First-principles data

Formula  Space group  Method  Result
MoAs2Te2O10  C2/c  r2SCAN+rVV10  ρ 4.86 g cm⁻³; energy above the convex hull of competing phases 52 meV per atom; cohesive energy 4.43 eV/atom
Sc4RhIn3  Im-3m  r2SCAN  cell volume per atom 20.7 Å³ per atom
ordered As2Se0.75S2.25  P-1  HSE06+D3  calculated minimum vertical gap between the valence and conduction bands 1.60 eV; calculated band gap with SOC 1.51 eV; ρ 4.37 g cm⁻³; energy above the convex hull of competing phases 39 meV per atom
Ta3O2  Aem2  r2SCAN  magnetic moment per atom 0.00 μB per atom